DFT results

Al₂Ga₆Te₃Se₃S₂ (Pm, #6) by PBE+D4 (remark: doubtful: it includes the strain energy of another functional's geometry) → ΔHf -0.49 eV atom⁻¹